Computed values

crystal, case, method, remark, "O 1s binding energy shift in the initial-state approximation, relative to the O mean in the pristine film [eV]", initial-state O 1s core-level binding energy shift relative to the same atom in the defect-free structure [eV]
a-InGaZnO4 at a low density of 5.53 g/cm³, "O atom (bonded to 2 In and 2 Ga; 3.94 Å from the defect) at an O vacancy holding one H (charge -1; as H on metal; the missing O was bonded to 1 In and 2 Zn; nearest metals Zn at 1.2 Å, In at 1.9 Å, Zn at 2.1 Å, Ga at 3.1 Å and Zn at 3.7 Å)", DFT (r2SCAN), "not checked against measurements; a learned potential made the glass; metals trap two of the electrons, and in HSE06 such forms are almost never as stable as charge +1; includes a lasting rearrangement of the glass; without the cell's charged background, about 0.2 eV higher per unit of positive charge; with the core hole its sign may differ", 0.71, 0.19